Simulation summary

magnesium manganese zinc selenide (MgMn$_2$Zn$_3$Se$_6$) (space group No. 189) by DFT (LDA) (remark: doubtful: it includes the strain energy of another functional's geometry) -> energy of mixing from MgMn5Se6 and MgZn5Se6 in the P-62m structure 1.700 meV/atom